Relaxed structures from a DFT study of these cases:
- a regular Si-Si bond with added 2 Cl near the interface of SiO2 on Si(001) (model 2)
- a regular Si-Si bond near the interface of SiO2 on Si(001) (model 2)

They can include metastable forms and reference structures, such as a clean host or a free molecule. Learned potentials proposed many of the starting structures, and made any amorphous part.

A periodic cell (Cl2H6O84Si167), relaxed in r2SCAN:
259
Lattice="12.1738 0 0 0 12.1738 0 0.0833 -0.0539 29.9199" pbc="T T T"
H 12.104 8.177 0.052
Si 9.057 6.96 0.214
Si 7.013 10.754 0.53
Si 4.084 5.242 0.664
O 7.833 7.941 0.652
Si 0.919 0.409 0.806
O 8.587 5.584 0.926
O 3.815 6.79 1.047
H 3.511 1.23 1.089
Si 10.05 3.011 1.081
Si 11.15 7.758 1.094
O 2.024 11.419 1.131
Si 4.894 1.762 1.205
Si 0.012 4.101 1.215
Si 10.892 11.644 1.241
Si 7.293 8.846 1.929
O 2.958 9.094 1.875
Si 6.127 0.056 2.199
Si 8.716 4.587 2.22
Si 1.115 2.331 2.289
Si 4.713 3.753 2.365
Si 3.511 7.644 2.405
Si 2.491 10.56 2.443
Si 9.903 1.148 2.467
Si 12.034 6.066 2.463
Si 10.972 9.659 2.456
Si 6.72 4.264 3.521
Si 5.565 7.992 3.487
Si 7.911 0.657 3.618
Si 9.01 9.183 3.609
Si 4.335 11.489 3.597
Si 2.936 2.995 3.672
Si 1.774 6.669 3.702
Si 10.252 5.447 3.815
Si 0.615 10.219 3.818
Si 11.628 1.804 3.864
Si 6.108 6.118 4.879
Si 3.66 1.151 4.961
Si 7.291 2.469 4.976
Si 2.368 4.826 5.043
Si 9.614 7.341 5.032
Si 4.916 9.704 4.997
Si 8.465 10.988 5.001
Si 0.027 12.099 5.121
Si 10.95 3.642 5.152
Si 1.195 8.425 5.159
Si 5.473 1.812 6.331
Si 4.271 5.465 6.289
Si 1.88 0.549 6.403
Si 9.089 3.018 6.419
Si 7.832 6.689 6.391
Si 11.474 7.876 6.422
Si 3.081 9.084 6.385
Si 6.68 10.344 6.388
Si 10.306 11.53 6.385
Si 0.595 4.256 6.48
Si 6.073 -0.007 7.724
Si 4.872 3.643 7.69
Si 3.652 7.256 7.721
Si 9.712 1.173 7.756
Si 1.238 2.38 7.757
Si 8.478 4.859 7.755
Si 12.115 6.077 7.808
Si 7.251 8.514 7.753
Si 10.901 9.72 7.761
Si 2.467 10.907 7.759
Si 7.894 0.547 9.107
Si 11.57 1.752 9.098
Si 3.066 3.023 9.088
Si 6.667 4.227 9.113
Si 10.293 5.446 9.149
Si 1.809 6.704 9.102
Si 5.431 7.894 9.108
Si 9.079 9.099 9.112
Si 0.589 10.326 9.076
Si 4.277 11.552 9.113
Si 7.268 2.36 10.45
Si 10.943 3.575 10.438
Si 2.449 4.86 10.422
Si 3.66 1.195 10.474
Si 6.064 6.079 10.454
Si 9.685 7.3 10.488
Si 1.182 8.538 10.466
Si 4.846 9.725 10.475
Si 8.487 10.904 10.497
Si 12.175 12.11 10.496
Si 0.62 4.227 11.742
Si 1.84 0.582 11.848
Si 9.123 2.901 11.772
Si 4.249 5.48 11.811
Si 7.858 6.703 11.837
Si 11.518 7.926 11.83
Si 2.987 9.196 11.817
Si 5.472 1.763 11.867
Si 6.668 10.278 11.86
Si 10.345 11.449 11.856
Si 8.483 4.773 13.005
Si 1.225 2.446 13.139
Si 12.145 6.047 13.061
Si 3.649 7.372 13.089
Si 9.704 1.078 13.19
Si 4.891 3.648 13.168
Si 6.004 12.061 13.242
Si 7.278 8.505 13.288
Si 10.938 9.671 13.341
Si 2.422 10.974 13.302
Si 10.31 5.31 14.319
Si 1.768 6.793 14.348
Si 7.888 0.329 14.547
Si 11.568 1.784 14.451
Si 3.056 3.053 14.504
Si 6.818 4.076 14.471
Si 5.382 7.966 14.549
Si 0.589 10.42 14.713
Si 9.11 9.033 14.764
Si 4.231 11.52 14.757
Si 2.533 5.045 15.628
O 6.707 5.2 15.631
Si 10.656 3.492 15.746
Si 7.3 2.198 15.754
Si 9.883 7.012 15.803
Si 1.409 8.537 15.912
Si 12.136 0.164 16.038
Si 3.609 1.296 15.971
Si 4.893 9.646 16.147
Si 8.522 10.881 16.181
Si 6.111 6.611 16.262
O 11.677 4.009 16.927
Si 11.736 7.721 16.993
Si 4.006 6.08 17.12
Si 5.505 2.003 17.172
Si 9.123 2.444 17.17
Si 1.024 4.441 17.205
Si 10.084 0.215 17.252
Si 1.807 0.822 17.394
Cl 8.977 6.058 17.42
Si 3.291 8.335 17.372
Si 6.76 10.022 17.574
O 5.413 3.48 17.864
O 11.102 8.597 18.189
H 2.206 11.788 18.164
O 5.901 0.988 18.374
Cl 0.516 6.205 18.457
O 8.929 3.2 18.638
Si 1.746 2.854 18.698
Si 4.373 4.394 18.715
O 2.986 8.669 18.961
Si 6.043 11.698 19.04
O 3.214 3.339 19.215
Si 7.279 8.518 19.422
O 6.313 7.21 19.536
Si 10.214 8.8 19.528
O 9.759 10.325 19.498
Si 10.477 11.768 19.464
O 8.831 7.982 19.578
O 4.581 11.349 19.671
O 12.07 11.742 19.844
O 0.686 2.964 19.916
O 5.066 4.952 20.065
O 7.134 11.801 20.242
Si 8.889 3.226 20.263
Si 3.008 8.363 20.557
H 6.981 9.319 20.632
O 9.707 0.323 20.688
Si 5.467 6.402 20.656
O 2.345 0.029 20.811
O 7.879 2.075 20.771
O 10.398 2.997 20.801
O 11.179 8.592 20.777
O 8.286 4.559 20.98
O 4.125 7.263 20.974
O 1.552 7.862 21.037
Si 3.689 11.291 21.011
Si 8.149 0.524 21.11
Si 11.933 2.771 21.222
Si 0.763 12.116 21.177
O 3.3 9.755 21.315
Si 0.09 7.871 21.714
O 0.152 1.307 21.792
O 11.747 6.346 21.81
O 6.369 6.066 21.964
O 4.583 11.801 22.246
Si 7.379 4.838 22.315
O 0.646 10.954 22.265
O 0.091 3.823 22.384
H 7.976 0.225 22.533
O 6.574 3.5 22.774
Si 12.027 5.289 22.989
O 0.066 8.624 23.157
Si 12.212 10.201 23.541
O 8.297 5.25 23.591
O 1.191 5.792 23.72
Si 4.607 0.064 23.795
O 4.973 1.63 23.796
O 10.707 10.76 23.767
Si 6.138 2.691 24.108
O 10.851 5.36 24.076
O 3.142 11.944 24.423
Si 9.458 4.815 24.637
O 5.711 11.437 24.647
O 9.599 3.199 24.733
O 7.373 1.882 24.793
O 0.969 10.488 24.841
O 8.209 10.676 24.773
O 3.264 5.202 25.024
O 5.616 6.381 24.961
O 6.332 8.908 24.951
Si 9.735 11.115 25.015
O 5.544 3.77 25.145
O 9.696 0.558 25.221
Si 1.682 5.402 25.196
Si 8.867 1.937 25.428
Si 6.731 10.42 25.353
Si 4.771 5.121 25.521
Si 2.383 10.985 25.474
O 0.997 3.977 25.601
Si 6.058 7.631 25.885
O 3.313 9.717 25.86
O 9.207 5.465 26.098
O 1.305 6.62 26.201
O 10.321 10.186 26.201
O 2.907 2.436 26.611
O 7.388 7.268 26.728
O 0.446 1.557 26.804
Si 1.372 2.912 26.773
O 4.866 7.939 26.932
O 2.133 11.746 26.874
O 8.773 2.244 27.01
O 6.679 10.552 26.985
O 4.739 5.203 27.137
H 3.626 2.705 27.193
Si 8.28 6.044 27.288
Si 3.729 9.021 27.273
O 12.02 8.506 27.484
Si 1.1 7.44 27.586
Si 11.124 9.876 27.559
Si 0.893 0.233 27.663
O 7.309 4.837 27.785
O 2.427 8.317 27.922
O 11.994 11.214 27.85
O 5.428 2.944 28.081
O 1.097 3.705 28.138
O 5.506 0.317 28.248
Si 5.774 4.534 28.169
O 4.404 10.089 28.301
Si 5.826 10.889 28.351
O 9.263 0.154 28.478
Si 8.871 1.727 28.523
O 9.161 6.611 28.527
O 0.928 6.293 28.735
O 9.988 9.787 28.737
Si 5.859 1.694 29.033
O 1.263 0.748 29.157
O 7.453 1.841 29.287
Si 1.3 4.792 29.294
O 9.881 2.644 29.388
O 5.488 5.136 29.632
Si 9.376 11.094 29.564
O 2.877 4.7 29.726

A periodic cell (Cl2H6O84Si167, charge -2), relaxed in r2SCAN:
259
Lattice="12.1738 0 0 0 12.1738 0 0.0833 -0.0539 29.9199" pbc="T T T"
H 12.123 8.175 0.052
Si 9.073 6.947 0.191
Si 7.028 10.744 0.533
O 7.85 7.926 0.644
Si 4.097 5.234 0.659
Si 0.92 0.409 0.836
O 8.609 5.565 0.898
O 3.832 6.784 1.041
H 3.507 1.224 1.098
Si 10.055 3.007 1.099
Si 11.161 7.752 1.085
O 2.028 11.414 1.139
Si 4.892 1.751 1.215
Si 0.02 4.092 1.225
Si 10.898 11.641 1.265
Si 7.31 8.832 1.925
O 2.967 9.09 1.869
Si 6.13 0.044 2.205
Si 8.723 4.593 2.218
Si 1.119 2.329 2.311
Si 4.72 3.748 2.366
Si 3.523 7.64 2.402
Si 9.902 1.146 2.481
Si 12.043 6.064 2.461
Si 10.98 9.648 2.461
Si 2.497 10.552 2.45
Si 6.726 4.268 3.519
Si 5.575 7.992 3.486
Si 7.908 0.656 3.63
Si 9.017 9.179 3.611
Si 4.335 11.485 3.609
Si 2.945 2.996 3.684
Si 1.784 6.668 3.699
Si 10.256 5.455 3.811
Si 0.621 10.213 3.826
Si 11.625 1.806 3.879
Si 6.113 6.12 4.88
Si 3.66 1.151 4.975
Si 7.288 2.473 4.981
Si 2.373 4.831 5.047
Si 9.621 7.341 5.037
Si 4.923 9.701 5.005
Si 8.473 10.985 5.008
Si 0.027 12.097 5.126
Si 10.947 3.651 5.154
Si 1.205 8.417 5.163
Si 5.469 1.822 6.345
Si 4.276 5.474 6.295
Si 1.871 0.554 6.414
Si 9.088 3.025 6.423
Si 7.838 6.688 6.392
Si 11.482 7.875 6.426
Si 3.087 9.077 6.394
Si 6.688 10.348 6.396
Si 10.312 11.532 6.4
Si 0.595 4.263 6.478
Si 6.085 0.003 7.73
Si 4.864 3.659 7.704
Si 3.66 7.255 7.74
Si 9.716 1.186 7.763
Si 1.224 2.392 7.766
Si 8.478 4.861 7.762
Si 12.116 6.076 7.814
Si 7.261 8.512 7.752
Si 10.909 9.714 7.769
Si 2.459 10.902 7.758
Si 7.903 0.573 9.121
Si 11.559 1.777 9.122
Si 3.043 3.05 9.096
Si 6.666 4.235 9.123
Si 1.806 6.703 9.115
Si 5.453 7.89 9.119
Si 9.084 9.095 9.113
Si 0.592 10.318 9.097
Si 4.273 11.552 9.092
Si 10.295 5.445 9.156
Si 3.663 1.206 10.434
Si 7.28 2.389 10.477
Si 10.921 3.594 10.485
Si 2.394 4.867 10.465
Si 6.083 6.078 10.481
Si 9.693 7.295 10.49
Si 1.177 8.52 10.493
Si 4.858 9.734 10.459
Si 8.504 10.915 10.481
Si 12.17 12.118 10.492
Si 1.858 0.602 11.803
Si 5.458 1.759 11.842
Si 0.556 4.274 11.834
Si 4.241 5.466 11.804
Si 3.014 9.179 11.809
Si 6.675 10.316 11.831
Si 9.095 2.977 11.851
Si 7.89 6.699 11.868
Si 11.505 7.91 11.858
Si 10.348 11.452 11.856
Si 1.228 2.431 13.124
Si 4.853 3.613 13.145
Si 3.614 7.329 13.1
Si 9.694 1.092 13.166
Si 8.52 4.847 13.175
Si 11.987 6.061 13.209
Si 7.343 8.566 13.232
Si 2.473 10.996 13.234
Si 6.036 12.09 13.232
Si 10.92 9.668 13.333
Si 11.567 1.756 14.4
Si 1.736 6.721 14.359
Si 3.046 3.026 14.51
Si 6.684 4.207 14.482
Si 5.442 7.921 14.451
Si 7.879 0.447 14.566
Si 0.66 10.398 14.592
Si 10.174 5.536 14.685
Si 4.279 11.482 14.722
Si 9.128 8.979 14.761
Si 10.927 3.539 15.729
Si 2.417 4.962 15.698
Si 6.076 6.092 15.746
Si 7.408 2.38 15.788
Si 1.41 8.529 15.832
Si 12.158 0.088 15.926
Si 3.681 1.256 15.952
Si 4.892 9.536 16.104
Si 8.518 10.889 16.097
Si 9.1 7.06 16.339
O 7.483 6.564 16.459
Cl 11.801 8.408 16.851
Si 0.545 4.329 16.964
Si 4.071 5.978 17.035
Si 9.358 2.472 17.142
Si 10.134 0.14 17.2
Si 5.605 1.991 17.172
Si 1.797 0.769 17.277
Si 3.263 8.236 17.332
Si 6.765 9.951 17.522
O 11.854 5.565 17.602
O 5.446 3.403 17.977
H 2.16 11.757 18.102
O 6.07 0.896 18.277
Si 1.522 2.822 18.457
O 9.076 3.185 18.614
Si 4.259 4.306 18.644
O 3.058 3.229 18.864
O 2.977 8.575 18.923
O 10.357 9.86 18.983
Si 6.02 11.618 18.972
Si 11.402 5.634 19.22
O 10.961 7.24 19.285
Si 10.615 11.427 19.316
O 6.226 7.045 19.473
Si 7.056 8.47 19.462
O 4.522 11.442 19.576
Cl 1.576 5.716 19.694
O 0.622 2.669 19.801
Si 10.182 8.502 19.851
O 12.125 11.68 19.899
O 8.587 8.229 19.981
O 4.803 4.863 20.069
Si 8.962 3.068 20.223
O 7.035 11.608 20.243
Si 2.941 8.341 20.538
H 6.377 9.236 20.533
O 9.632 11.893 20.529
O 7.986 1.82 20.564
Si 5.329 6.291 20.616
O 2.364 0.011 20.834
O 10.367 2.663 20.903
Si 8.185 0.277 20.987
O 8.289 4.358 20.962
O 4.055 7.231 21.008
Si 3.709 11.283 20.956
O 1.434 8.204 21.133
Si 11.951 2.696 21.163
O 3.422 9.73 21.221
Si 0.792 12.107 21.222
O 10.934 8.867 21.257
O 0.225 1.3 21.877
O 6.305 5.896 21.873
O 11.717 6.532 21.95
Si 12.196 8.071 21.898
O 0.089 3.896 22.192
Si 7.366 4.72 22.248
O 4.597 11.776 22.219
H 8.059 0.112 22.44
O 0.716 10.982 22.369
O 6.612 3.363 22.752
Si 12.028 5.302 22.921
O 0.141 8.696 23.407
O 8.272 5.2 23.524
O 1.192 5.725 23.709
Si 0.071 10.293 23.655
Si 4.611 0.027 23.763
O 4.947 1.598 23.807
O 10.733 10.854 23.825
O 10.852 5.251 24.026
Si 6.129 2.634 24.105
O 3.165 11.93 24.441
Si 9.433 4.784 24.578
O 5.721 11.41 24.623
O 9.531 3.171 24.746
O 8.221 10.652 24.792
O 7.325 1.821 24.855
O 6.333 8.891 24.95
O 3.261 5.184 25.037
O 5.616 6.368 24.953
O 0.945 10.63 24.987
O 5.549 3.761 25.101
Si 9.734 11.124 25.057
Si 1.672 5.367 25.183
O 9.661 0.552 25.321
Si 6.734 10.405 25.345
Si 8.819 1.925 25.473
Si 4.774 5.1 25.503
Si 2.414 11.028 25.538
O 0.998 3.944 25.613
Si 6.054 7.615 25.878
O 3.308 9.723 25.891
O 9.186 5.476 26.034
O 1.296 6.586 26.195
O 10.319 10.177 26.233
O 2.931 2.446 26.619
O 7.379 7.259 26.733
O 0.475 1.528 26.817
Si 1.388 2.892 26.783
O 4.859 7.917 26.924
O 6.669 10.539 26.98
O 2.23 11.781 26.959
O 8.736 2.263 27.052
O 4.762 5.171 27.122
H 3.642 2.69 27.222
Si 8.291 6.034 27.256
Si 3.73 9.001 27.285
O 12.026 8.482 27.487
Si 1.101 7.41 27.576
Si 11.15 9.864 27.569
Si 0.933 0.222 27.695
O 7.33 4.826 27.776
O 2.43 8.283 27.924
O 12.052 11.183 27.86
O 5.464 2.922 28.084
O 1.103 3.678 28.152
Si 5.796 4.516 28.16
O 5.506 0.295 28.263
O 4.418 10.05 28.326
Si 5.833 10.867 28.357
O 9.292 0.155 28.488
Si 8.871 1.721 28.549
O 9.176 6.599 28.499
O 0.926 6.268 28.732
O 10.024 9.786 28.761
Si 5.866 1.671 29.049
O 1.253 0.761 29.191
O 7.459 1.797 29.33
Si 1.305 4.774 29.3
O 9.878 2.647 29.406
O 5.497 5.123 29.619
Si 9.399 11.092 29.577
O 2.886 4.695 29.723

A periodic cell (Cl2H6O84Si167), relaxed in r2SCAN:
259
Lattice="12.1738 0 0 0 12.1738 0 0.0833 -0.0539 29.9199" pbc="T T T"
H 12.105 8.171 0.068
Si 9.057 6.945 0.205
Si 7.027 10.743 0.54
Si 4.084 5.217 0.659
O 7.831 7.922 0.652
Si 0.909 0.405 0.842
O 8.585 5.564 0.912
O 3.789 6.76 1.047
H 3.51 1.215 1.069
Si 10.048 3.001 1.103
Si 11.141 7.747 1.098
O 2.011 11.405 1.144
Si 4.892 1.744 1.204
Si 0.01 4.089 1.238
Si 10.886 11.639 1.269
Si 7.287 8.825 1.929
O 2.937 9.071 1.878
Si 6.116 0.036 2.207
Si 8.702 4.581 2.219
Si 1.1 2.32 2.32
Si 4.702 3.732 2.367
Si 3.493 7.62 2.404
Si 9.878 1.139 2.483
Si 12.017 6.056 2.474
Si 10.954 9.643 2.467
Si 2.475 10.537 2.45
Si 6.704 4.25 3.525
Si 5.546 7.97 3.488
Si 7.887 0.644 3.637
Si 8.991 9.168 3.619
Si 4.316 11.469 3.604
Si 2.927 2.98 3.684
Si 1.756 6.652 3.708
Si 10.229 5.443 3.82
Si 0.596 10.202 3.826
Si 11.599 1.797 3.879
Si 6.08 6.096 4.887
Si 3.632 1.129 4.969
Si 7.26 2.457 4.99
Si 2.345 4.809 5.049
Si 9.586 7.328 5.044
Si 4.891 9.68 5.002
Si 8.441 10.971 5.015
Si 12.167 12.085 5.119
Si 10.918 3.638 5.159
Si 1.17 8.403 5.163
Si 5.436 1.795 6.345
Si 4.24 5.442 6.304
Si 1.834 0.539 6.4
Si 9.06 3.01 6.427
Si 7.802 6.672 6.399
Si 11.45 7.859 6.427
Si 3.051 9.059 6.389
Si 6.651 10.325 6.396
Si 10.284 11.517 6.398
Si 0.568 4.242 6.482
Si 4.813 3.614 7.715
Si 3.617 7.232 7.733
Si 2.404 10.887 7.739
Si 6.039 12.149 7.731
Si 9.692 1.17 7.76
Si 1.194 2.367 7.766
Si 8.439 4.842 7.767
Si 12.087 6.058 7.811
Si 7.215 8.493 7.761
Si 10.877 9.7 7.769
Si 7.873 0.548 9.097
Si 11.539 1.748 9.126
Si 2.998 2.995 9.128
Si 6.617 4.205 9.115
Si 10.269 5.419 9.149
Si 1.773 6.678 9.118
Si 5.392 7.878 9.119
Si 9.05 9.077 9.106
Si 0.558 10.296 9.101
Si 4.199 11.543 9.075
Si 4.742 9.729 10.433
Si 3.59 1.139 10.489
Si 7.23 2.347 10.453
Si 10.903 3.569 10.478
Si 2.366 4.838 10.464
Si 6.006 6.048 10.462
Si 9.67 7.275 10.471
Si 1.148 8.497 10.497
Si 8.47 10.9 10.466
Si 12.147 12.091 10.509
Si 6.562 10.374 11.727
Si 5.417 1.735 11.836
Si 9.065 2.912 11.798
Si 0.548 4.223 11.836
Si 4.183 5.449 11.831
Si 7.837 6.675 11.794
Si 1.799 0.493 11.91
Si 11.48 7.881 11.852
Si 2.95 9.152 11.863
Si 10.319 11.436 11.854
Si 7.154 8.579 13.028
Si 4.821 3.587 13.136
Si 8.446 4.785 13.064
Si 9.655 1.063 13.176
Si 1.206 2.386 13.157
Si 12.049 6.049 13.192
Si 3.546 7.306 13.153
Si 5.97 12.079 13.235
Si 10.916 9.648 13.323
Si 2.355 10.855 13.418
Si 11.544 1.686 14.416
Si 6.666 4.188 14.448
Si 5.413 7.92 14.436
Si 8.893 9.178 14.447
Si 3.049 2.97 14.525
Si 10.203 5.342 14.495
Si 1.713 6.707 14.495
Si 7.82 0.453 14.566
Si 4.245 11.45 14.767
Si 0.523 10.207 14.883
Si 9.023 7.102 15.521
Si 2.494 4.914 15.713
Si 6.156 6.103 15.69
Si 7.382 2.397 15.781
Si 10.904 3.466 15.75
Si 12.121 0.069 16.017
Si 3.673 1.228 16.004
Si 4.959 9.536 16.108
Si 8.462 10.913 16.107
Si 1.322 8.285 16.241
O 7.657 6.591 16.293
Si 0.555 4.295 16.908
Cl 10.171 8.084 16.932
Si 4.194 5.978 17.033
Si 10.084 0.176 17.243
Si 5.622 1.953 17.195
Si 9.303 2.488 17.172
Si 1.788 0.784 17.347
O 11.827 5.619 17.396
Si 3.41 8.261 17.368
Si 6.812 9.901 17.564
Si 0.258 6.992 18.007
O 5.476 3.31 18.09
O 6.195 0.82 18.205
H 2.159 11.794 18.194
Si 1.523 2.876 18.489
O 9.079 3.242 18.634
Si 4.339 4.321 18.658
O 3.034 3.372 18.883
O 3.203 8.683 18.96
O 10.467 9.99 19.035
Si 6.087 11.595 18.998
Cl 1.747 6.054 19.197
O 11.511 7.56 19.198
Si 10.653 11.562 19.376
O 6.372 7.047 19.503
Si 7.316 8.393 19.461
O 4.588 11.522 19.616
O 0.642 2.892 19.846
O 8.895 8.027 19.765
Si 10.418 8.583 19.814
O 12.182 11.834 19.883
O 4.841 4.929 20.075
Si 8.957 3.09 20.246
O 7.126 11.598 20.245
O 8.022 1.828 20.595
Si 5.429 6.328 20.639
Si 3.099 8.441 20.574
H 6.856 9.188 20.62
O 9.705 11.961 20.633
O 2.419 0.071 20.868
O 10.415 2.794 20.866
Si 8.22 0.291 21.047
O 8.306 4.387 20.977
O 4.176 7.297 21.021
Si 3.788 11.378 21.011
O 1.576 8.216 21.099
Si 0.845 -0.007 21.242
Si 11.984 2.763 21.211
O 11.048 8.86 21.274
O 3.526 9.819 21.292
O 0.271 1.364 21.881
O 6.363 5.921 21.908
O 11.877 6.523 21.872
Si 0.166 8.069 21.888
O 0.111 3.943 22.248
Si 7.394 4.723 22.289
O 0.72 11.01 22.341
O 4.675 11.899 22.251
H 8.047 0.128 22.492
O 6.618 3.37 22.746
Si 12.072 5.362 22.96
O 0.274 8.703 23.384
O 8.294 5.18 23.564
Si 0.116 10.298 23.647
Si 4.66 0.08 23.822
O 1.226 5.774 23.757
O 10.759 10.801 23.811
O 4.98 1.65 23.913
O 10.85 5.37 24.004
Si 6.189 2.671 24.143
O 3.203 11.941 24.449
Si 9.481 4.803 24.608
O 9.649 3.193 24.748
O 5.77 11.44 24.652
O 7.423 1.863 24.826
O 8.259 10.675 24.811
O 5.589 6.417 24.942
O 3.292 5.124 25.038
O 6.366 8.916 24.958
O 0.978 10.667 24.969
O 5.659 3.823 25.133
Si 9.782 11.122 25.057
Si 1.714 5.361 25.221
O 9.742 0.56 25.279
Si 6.775 10.421 25.372
Si 8.915 1.941 25.459
Si 4.806 5.124 25.516
O 1 3.946 25.612
Si 2.442 11.048 25.552
Si 6.068 7.639 25.882
O 3.318 9.733 25.906
O 9.223 5.467 26.066
O 1.364 6.574 26.243
O 10.367 10.183 26.235
O 2.92 2.466 26.661
O 7.396 7.245 26.714
O 0.468 1.53 26.826
Si 1.371 2.9 26.8
O 4.892 7.951 26.944
O 8.809 2.262 27.036
O 6.702 10.544 27.004
O 2.243 11.804 26.965
O 4.786 5.21 27.132
H 3.622 2.713 27.272
Si 8.303 6.033 27.271
Si 3.749 9.019 27.305
O 12.055 8.479 27.5
Si 1.136 7.415 27.612
Si 11.177 9.86 27.584
Si 0.941 0.231 27.706
O 7.344 4.827 27.796
O 12.077 11.178 27.88
O 2.458 8.297 27.954
O 5.456 2.941 28.086
O 1.052 3.7 28.153
Si 5.804 4.532 28.172
O 5.526 0.311 28.254
O 4.428 10.08 28.337
Si 5.848 10.883 28.367
O 9.288 0.146 28.485
Si 8.893 1.72 28.539
O 9.176 6.608 28.515
O 0.947 6.283 28.774
O 10.035 9.782 28.76
Si 5.879 1.687 29.039
O 1.253 0.774 29.204
O 7.473 1.824 29.301
Si 1.3 4.773 29.313
O 9.898 2.633 29.411
O 5.495 5.127 29.636
Si 9.4 11.085 29.573
O 2.886 4.655 29.715
